Calculated properties

| crystal | symmetry | experiment | functional | remark | result |
|---|---|---|---|---|---|
| Y2CoPtB | P4/mmm | - | r2SCAN | - | lowest zone-centre optic mode frequency (negative when imaginary) -34.02 cm⁻¹ |
| Nb₄Si₃GeSe₄ | I4̄2m, no. 121 | - | r2SCAN+D3(BJ) | doubtful: the reference from which the result counts may be unsound | energy of mixing ΔE_mix (reference states: NbSiSe and NbGeSe, both in space group P4/nmm) 0.236 meV per atom |
| Zn₃Ni₃Ge | R3̄m, no. 166 | - | r2SCAN+rVV10 | - | ΔEf -0.19 eV/atom |
| GaS | Pnnm | GaS (P63/mmc): smallest direct gap = 2.83 eV (single crystal, 298 K, peak position, possibly excitonic, reflection peak) | HSE06 | - | theoretical lowest direct bandgap 2.922 eV |